Computed values

Within DFT (PBEsol), the band of the rock of CH3 bonded to N (mixed with the antisymmetric deformation of CH3 bonded to N; the 2nd highest in wavenumber of 4 such; one mode per cell) at the reacting site after the step O-SiMe3* + SiH(NMe2)3 → O-SiH(NMe2)2* + SiMe3(NMe2) (earlier: SiMe3(NMe2) binds at O-H and loses NMe2 as HNMe2) on OH-terminated α-cristobalite SiO2(101) with 4.9 single Si-OH groups per nm² (1.6 nm² surface cell) (remark: not checked against measurements; the product may have lower forms; rough, from few k-points) is found to have an infrared intensity per cell, sum of the two in-plane polarizations of 1.8 km/mol.
The reaction GeCl2(g) + Cl* → GeCl3* (insertion in a surface bond) at a surface Ge atom on Cl-terminated Ge(111) (1.25 nm² supercell) was studied in HSE06-D3(BJ)//r2SCAN+rVV10 with a ωB97M-V cluster correction (remark: not checked against measurements), where its binding energy before reaction (negative if bound) equals -0.38 eV and its E_rxn (product vs. separated reactants) equals -0.14 eV.
Within G0W0@ωB97X-D3(BJ)//ωB97X-D3(BJ), gaseous PhNHMe (name: N-methylaniline) is found to have a binding energy of occupied level 13 counted down from the HOMO, degenerate levels counted once of 16.6 eV, a binding energy of occupied level 14 counted down from the HOMO, degenerate levels counted once of 17.5 eV, a binding energy of occupied level 15 counted down from the HOMO, degenerate levels counted once of 19.1 eV and a binding energy of occupied level 16 counted down from the HOMO, degenerate levels counted once of 19.7 eV.
oxygen in-diffusion at the stepped Ru(10-15) surface (4.9 oxygen adatoms per square nanometer (5 per cell), all left on the surface but the most weakly bound, which moves from its best surface site to its best buried site no deeper than 2.15 Å) was studied in BEEF-vdW on rescaled rev-vdW-DF2 geometries (remark: not checked against measurements), where its overall ΔE‡ (no ZPE correction) equals 2.04 eV.
Within r2SCAN+rVV10, a bilayer of GaSe-type GaInS2 (S-In-Ga-S from the bottom) on SnS2 with its upper layer shifted 7/12 of the cell's long diagonal from AbC CaaC stacking (sites lettered from the bottom, anions in capitals, strained to a common lattice, AbC AbbA is at 1/3) (remark: not checked against measurements) is found to have an energy relative to AbC AbbA stacking of 5.70 meV per unit cell, a spacing of the atomic planes bounding the van der Waals gap of 3.147 Å and an out-of-plane potential difference (top minus bottom, in vacuum) of 434.5 mV.
Within HSE06 ΔSCF on r2SCAN+rVV10 geometries, a surface Al atom (bonded to F and 4 O, and to I of the adsorbate; 1.9 Å below the adsorbate-free surface's top heavy atom) beside intact adsorbed SiH2I2 on a-Al2O3 (7.2 F/nm²) (0.90 nm⁻² coverage) (remark: its lab check passed, but had no case like this; one small patch, and a learned potential made the glass; the surface is metastable, as it has a lower form) is found to have an Al 2p3/2 BE shift from the substrate signal of 0.59 eV.
A Zn atom (with a share of the trapped electrons; neighbours O at 1.93, 1.94 and 2.15 Å; nearest metal In at 2.64 Å; 1.76 Å from the defect) at an O vacancy with one H 3.6 Å away (charge -1; as H on metal; the missing O was bonded to 2 In, 1 Ga and 1 Zn; the metals nearest to the vacant site are Zn at 1.8 Å, In at 1.8 Å, Zn at 2.5 Å, In at 2.7 Å and In at 3.5 Å) in amorphous In-Ga-Zn oxide (In:Ga:Zn = 4:1:1) was studied in LAK ΔSCF on r2SCAN geometries (remark: not checked against measurements; a learned potential made the glass; it may ionize in a larger cell; metals trap two of the electrons, and in HSE06 such forms are almost never as stable as charge +1; without the cell's charged background, about 0.2 eV higher per unit of positive charge), where its Zn 2p XPS binding energy shift vs. the mean over Zn atoms in the defect-free film equals -0.29 eV.
Within rev-vdW-DF2//r2SCAN+rVV10, the reaction WCl5 → WCl4* + Cl* (dissociative adsorption) on bare W(110) (1.13 nm² cell) (remark: r2SCAN+rVV10 missed its lab check on barriers; a barrierless path may exist; a lower path may exist) is found to have a transition-state energy relative to the adsorbed state of 0.36 eV, a relative energy of the transition state (zero = separated reactants) of -5.29 eV and a reverse reaction barrier of 0.55 eV.